SrTiO3–SrSnO3 perovskite superlattice with (001) orientation, 1:1 cation layers per repeat, no external stress / DFT (LDA) (remark: not checked against measurements) / total energy minus the combined energy of 0.5 SrTiO3 and 0.5 SrSnO3, each in the perovskite structure 34.6 meV per formula unit